DFT results

Within DFT-r2SCAN, LaPdGa in P-62m, no. 189 is found to have a magnitude of the Ga quadrupole coupling constant of 16.8 MHz and a highest-frequency Ga NQR line of 8.39 MHz.
Ba$_3$Sr$_3$Bi$_2$N$_2$ in P6$_3$/mmc, no. 194 was studied in r²SCAN+rVV10, where its magnitude of the Sr quadrupole coupling constant equals 148 MHz, its highest-frequency Sr NQR line equals 24.7 MHz, its nitrogen electric field gradient (V$_{zz}$) equals -0.176 ×10²¹ V/m², its η$_Q$(N) equals 0.00, its magnitude of the N quadrupole coupling constant equals 0.087 MHz and its highest-frequency N NQR line equals 0.065 MHz.
Within r²SCAN+rVV10, CsNa$_2$Sn$_2$Cl$_7$ in Imm2, no. 44 is found to have a magnitude of the Na quadrupole coupling constant of 0.659 MHz, a highest-frequency Na NQR line of 0.353 MHz, a tin electric field gradient (V$_{zz}$) of -5.83 ×10²¹ V/m² and a η$_Q$(Sn) of 0.01.
Within r²SCAN+rVV10, Cd$_2$SnSiAs$_4$ in I-4, no. 82 is found to have a magnitude of the As quadrupole coupling constant of 104 MHz and a highest-frequency As NQR line of 57.4 MHz.
Within r²SCAN+rVV10, NaCeCuTe$_3$ in Cmcm, no. 63 is found to have a magnitude of the Cu quadrupole coupling constant of 1.64 MHz and a highest-frequency Cu NQR line of 0.857 MHz.
NH4AlF4 in P42/mbc was studied in r²SCAN+rVV10, where its magnitude of the H quadrupole coupling constant equals 0.196 MHz, its highest-frequency H NQR line equals 0.148 MHz, its aluminum electric field gradient (V$_{zz}$) equals -1.96 ×10²¹ V/m², its η$_Q$(Al) equals 0.03, its magnitude of the Al quadrupole coupling constant equals 6.94 MHz and its highest-frequency Al NQR line equals 2.08 MHz.
Within DFT-r2SCAN, NiRu$_2$Ir$_2$ in C2/c, no. 15 is found to have a magnitude of the Ru quadrupole coupling constant of 22.3 MHz and a highest-frequency Ru NQR line of 6.61 MHz.
CsAsSe$_2$ in Pbca, no. 61 was studied in r²SCAN+rVV10, where its magnitude of the As quadrupole coupling constant equals 150 MHz and its highest-frequency As NQR line equals 76.0 MHz.
Within DFT-r2SCAN, LiBi$_3$O$_4$I$_2$ in Amm2, no. 38 is found to have a magnitude of the O quadrupole coupling constant of 3.51 MHz and a highest-frequency O NQR line of 1.04 MHz.
Within DFT-r2SCAN, FrY(BH$_4$)$_4$ in I4$_1$/a, no. 88 is found to have a magnitude of the B quadrupole coupling constant of 0.725 MHz and a highest-frequency B NQR line of 0.365 MHz.
Yb$_2$Cu$_2$Al in Immm, no. 71 was studied in DFT-r2SCAN, where its magnitude of the Al quadrupole coupling constant equals 4.34 MHz and its highest-frequency Al NQR line equals 1.29 MHz.
Within DFT-r2SCAN, CaTiO3 in Imma is found to have a magnitude of the Ti quadrupole coupling constant of 3.83 MHz and a highest-frequency Ti NQR line of 0.763 MHz.
Within DFT-r2SCAN, Ba2Mg6AgAl in R-3m is found to have a magnitude of the Al quadrupole coupling constant of 0.894 MHz and a highest-frequency Al NQR line of 0.268 MHz.
Cr2PdAu6 in C2/m was studied in DFT-r2SCAN, where its magnitude of the Pd quadrupole coupling constant equals 48.9 MHz and its highest-frequency Pd NQR line equals 13.6 MHz.
Within DFT-r2SCAN, Mg$_2$CuZn in Cmcm, no. 63 is found to have a magnitude of the Cu quadrupole coupling constant of 19.7 MHz, a highest-frequency Cu NQR line of 10.7 MHz, a zinc electric field gradient (V$_{zz}$) of 2.44 ×10²¹ V/m², a η$_Q$(Zn) of 0.57, a magnitude of the Zn quadrupole coupling constant of 7.20 MHz and a highest-frequency Zn NQR line of 2.05 MHz.
Within r²SCAN+rVV10, C$_2$HCuN$_4$O$_2$ in P2$_1$2$_1$2$_1$, no. 19 is found to have a magnitude of the H quadrupole coupling constant of 0.200 MHz and a highest-frequency H NQR line of 0.154 MHz.
Within r²SCAN+rVV10, CsMnAmSe$_3$ in Cmcm, no. 63 is found to have a magnitude of the Mn quadrupole coupling constant of 26.5 MHz and a highest-frequency Mn NQR line of 7.40 MHz.
RbPdTe in C2/m, no. 12 was studied in r²SCAN+rVV10, where its magnitude of the Pd quadrupole coupling constant equals 69.5 MHz, its highest-frequency Pd NQR line equals 18.4 MHz, its tellurium electric field gradient (V$_{zz}$) equals -36.1 ×10²¹ V/m² and its η$_Q$(Te) equals 0.20.
HfZrO4 in I41md was studied in DFT-r2SCAN, where its magnitude of the Zr quadrupole coupling constant equals 31.8 MHz and its highest-frequency Zr NQR line equals 9.01 MHz.
Na$_2$Sc(CO$_3$)(PO$_4$) in P2$_1$/m, no. 11 was studied in DFT-r2SCAN, where its magnitude of the Sc quadrupole coupling constant equals 9.05 MHz, its highest-frequency Sc NQR line equals 1.87 MHz, its carbon electric field gradient (V$_{zz}$) equals 3.07 ×10²¹ V/m², its η$_Q$(C) equals 0.33, its phosphorus electric field gradient (V$_{zz}$) equals -1.28 ×10²¹ V/m² and its η$_Q$(P) equals 0.27.
MgPd$_2$Zn$_{10}$ in Fmmm, no. 69 was studied in DFT-r2SCAN, where its magnitude of the Pd quadrupole coupling constant equals 135 MHz and its highest-frequency Pd NQR line equals 40.4 MHz.
Na$_3$Ca$_3$GaP$_4$ in P6$_3$mc, no. 186 was studied in DFT-r2SCAN, where its magnitude of the Ca quadrupole coupling constant equals 1.05 MHz, its highest-frequency Ca NQR line equals 0.206 MHz, its gallium electric field gradient (V$_{zz}$) equals 2.85 ×10²¹ V/m², its η$_Q$(Ga) equals 0.00, its magnitude of the Ga quadrupole coupling constant equals 11.8 MHz and its highest-frequency Ga NQR line equals 5.90 MHz.
Within DFT-r2SCAN, ZrBeCd in Cmcm, no. 63 is found to have a magnitude of the Be quadrupole coupling constant of 0.218 MHz, a highest-frequency Be NQR line of 0.118 MHz, a cadmium electric field gradient (V$_{zz}$) of -9.67 ×10²¹ V/m² and a η$_Q$(Cd) of 0.35.
Hg$_3$GaBr in C2, no. 5 was studied in r²SCAN+rVV10, where its magnitude of the Br quadrupole coupling constant equals 149 MHz and its highest-frequency Br NQR line equals 76.2 MHz.